DFT results

Crystal & Space group & Functional & Remark & TO phonon at Γ [cm⁻¹] & measured \\
\hline
chalcopyrite ZnGeP2 & I-42d & r2SCAN & the highest polar mode's & 395 & - \\
CsCl-type cesium bromide & Pm-3m & r²SCAN+rVV10 & - & 78.4 & zone-centre TO phonon 74 cm⁻¹ (infrared absorption maximum) \\